First-principles data

formula & symmetry & case & method & remark & mean phonon-defect scattering rate τ⁻¹ at a frequency of 0.5 THz [ns⁻¹] & mean phonon-defect scattering rate τ⁻¹ at a frequency of 1 THz [ns⁻¹] & mean phonon-defect scattering rate τ⁻¹ at a frequency of 1.5 THz [ns⁻¹] & mean phonon-defect scattering rate τ⁻¹ at a frequency of 2 THz [ns⁻¹] & mean phonon-defect scattering rate τ⁻¹ at a frequency of 3 THz [ns⁻¹] & mean phonon-defect scattering rate τ⁻¹ at a frequency of 4 THz [ns⁻¹] \\
\hline
ZnInGaO$_{4}$ & R3m & Zn-site Mn, ordered structure, charge state +1, 4 unpaired electrons, free-carrier scattering neglected, defect concentration 1 × 10²⁰ cm⁻³ & r²SCAN + T-matrix and Boltzmann transport & this method missed its lab check on dopants that give free carriers; the defect's scattering is probably a little low; leaves out scattering by the defect's spin or reorientation; the real, disordered material conducts heat much less well & 0.012 & 0.20 & 1.3 & 3.5 & 45 & 29 \\